Task: estimate the rev-vdW-DF2 result for the reaction Ni(Cp)* → Ni(cyclo[CCHCHCHCH])* + H* on Si-terminated NiSi2(111) precovered with 15.6 Ni per nm² (1.15 nm² cell) (remark: this method puts whole depositions too far uphill).
Answer: reaction energy (each species adsorbed separately) 0.79 eV

Task: estimate the r²SCAN+rVV10 result for the reaction SiH3* → SiH2* + H* (further dissociation; following SiH3(NiPr2) → SiH3* + NiPr2*; the grafted Si is bonded to one N of the surface) on bare β-Si3N4(0001) (1.50 nm² cell).
Answer: length of the new Si-N bond in the product 2.00 Å